Computed values

| compound | space group | functional | remark | top zone-centre optical mode [1/cm] |
|---|---|---|---|---|
| Al$_2$C$_2$MnMo$_3$ | P3m1 | PET-OMat-S (machine-learned potential) | without LO-TO splitting | 620 |
| AlGa$_3$P$_2$Sb$_2$ | P3m1 | PET-OMAD-S (machine-learned potential) | without LO-TO splitting | 402 |